Q: What does HSE give for interstitial Cu in LiCuO (I4/mmm)?
A: The (+/0) donor level above the valence band is 1.10 eV, the (+/0) donor level below the conduction band is 1.20 eV, the (0/-) acceptor level above the valence band is 1.83 eV and the (0/-) acceptor level below the conduction band is 0.46 eV.

Task: estimate the HSE result for the point defect Si_Zr in hafnium zirconate (HfZrO4) (Cmmm, orthorhombic).
Answer: (4+/+) transition level above the valence band 0.72 eV, (4+/+) transition level below the conduction band 4.58 eV, (+/0) donor level above the valence band 0.75 eV and (+/0) donor level below the conduction band 4.56 eV

Task: estimate the r²SCAN result for O on N's site next to a vacancy of N in β-Si3N4 (P63/m) (remark: O_N–v_N(-2) has rearranged away from the named sites).
Answer: (-/2-) double acceptor level above the valence band 3.63 eV

Task: estimate the HSE result for the point defect Mg_Li in Li3TlTiS4 (P-43m, cubic).
Answer: (+/0) donor level above the valence band 2.86 eV and (+/0) donor level below the conduction band 0.74 eV

Task: estimate the PBE0 result for a nearest-neighbor W_In–N_O pair in indium gallium zinc oxide (InGaZnO4) (P2/m, monoclinic) (ordered alloy phase) (remark: N_O–W_In(+5) is lower with its parts further apart; the host may rearrange around N_O–W_In(+5); N_O–W_In(+5) may not be converged).
Answer: (5+/2+) transition level above the valence band 0.84 eV

Q: What does HSE give for V on Si's site in SiP2O7 (P63/m)?
A: The (+/0) donor level above the valence band is 1.42 eV, the (+/0) donor level below the conduction band is 6.77 eV, the (0/-) acceptor level above the valence band is 3.49 eV, the (0/-) acceptor level below the conduction band is 4.69 eV, the (-/2-) double acceptor level above the valence band is 6.77 eV and the (-/2-) double acceptor level below the conduction band is 1.42 eV.

Q: What does r2SCAN+rVV10 with HSE06 band edges give for interstitial Se in K2AgAs3Se6 (P21/c) (remark: further charges may be stable)?
A: The (2+/+) double donor level above the valence band is 0.33 eV, the (2+/+) double donor level below the conduction band is 1.80 eV, the (+/0) donor level above the valence band is 0.45 eV, the (+/0) donor level below the conduction band is 1.69 eV, the (0/2-) transition level above the valence band is 1.45 eV and the (0/2-) transition level below the conduction band is 0.69 eV.

Q: What does r2SCAN with HSE06 band edges give for vanadium incorporated on the zinc sublattice in ZnWO3F2 (Cmcm, orthorhombic) (remark: further charges may be stable)?
A: The (3+/2+) triple donor level above the valence band is 1.78 eV, the (3+/2+) triple donor level below the conduction band is 3.26 eV, the (2+/+) double donor level above the valence band is 2.74 eV, the (2+/+) double donor level below the conduction band is 2.30 eV, the (+/0) donor level above the valence band is 3.91 eV and the (+/0) donor level below the conduction band is 1.13 eV.

Task: estimate the HSE result for the point defect Cl_O in CsOH·2H2O (Pca21, orthorhombic) (site 4a: 0.2 0.19 0.69).
Answer: (+/-) transition level above the valence band 4.73 eV and (+/-) transition level below the conduction band 1.70 eV

Task: estimate the HSE result for the point defect Sb_Se in beta-indium(II) selenide (P63/mmc, hexagonal).
Answer: (0/-) acceptor level above the valence band 0.36 eV and (0/-) acceptor level below the conduction band 0.84 eV

Q: What does r2SCAN with HSE06 band edges give for the point defect Ti_i in BT4 (BaTi4O9) (Pmmn, orthorhombic) (remark: further charges may be stable)?
A: The (4+/3+) transition level above the valence band is 3.21 eV, the (4+/3+) transition level below the conduction band is 1.22 eV, the (3+/2+) triple donor level above the valence band is 3.47 eV, the (3+/2+) triple donor level below the conduction band is 0.96 eV, the (2+/+) double donor level above the valence band is 3.77 eV and the (2+/+) double donor level below the conduction band is 0.67 eV.

Task: estimate the r2SCAN with HSE06 band edges result for interstitial H in AgCuCdSiS4 (I-4).
Answer: (+/-) transition level above the valence band 1.43 eV and (+/-) transition level below the conduction band 0.69 eV